First-principles data

Agᵢ in rhombohedral barium titanate (R3m, No. 160) was studied in r²SCAN with HSE06 band edges (remark: a further charge may be stable; a lower state may be missing), where its most positive thermodynamically stable charge state equals 3 e and its lower limit of the stable charge states equals 0.00 e.
Within r²SCAN with HSE06 band edges, La(Hf) in HZO (HfZrO₄) (Cmmm, No. 65) (remark: this method missed its lab check) is found to have a most positive thermodynamically stable charge state of 1 e.
Within hybrid DFT (HSE06), Na(In) in AlInP₂ (P-4m2, No. 115) (remark: a further charge may be stable) is found to have a most positive thermodynamically stable charge state of 1 e and a lower limit of the stable charge states of -2 e.
Within r²SCAN with HSE06 band edges, Cuᵢ in Zn₃MgSe₄ (P-43m, No. 215) (an ordered alloy) (remark: a lower state may be missing) is found to have a most positive thermodynamically stable charge state of 1 e and a lower limit of the stable charge states of 0.00 e.